Computed values

* reaction Ru(C2H5)Cp(CO)2* → Ru(C2H5)Cp(CO)* + CO* on Ru(0001) precovered with 5.0 C2H5 per nm², surface cell area 1.59 nm²: r2SCAN+rVV10//rev-vdW-DF2 (remark: the same calculation in rev-vdW-DF2 missed its lab check on clean surfaces' barriers; the layer rearranges into a higher form than its reference, and a lower one may exist; the search may have missed a lower arrangement of the layer; it binds differently on the clean surface) ETS(covered) − ETS(clean), both relative to the gas phase 2.21 eV
* ALD surface step MoO2F2* + B* → MoO2F* + BF* on Mo(110) with 23.2 nm⁻² of preadsorbed B, surface cell area 1.12 nm²: optB88-vdW//rev-vdW-DF2 (remark: the same calculation in rev-vdW-DF2 missed its lab check on clean surfaces' barriers; it binds differently on the clean surface) ETS(covered) − ETS(clean), both relative to the gas phase 2.89 eV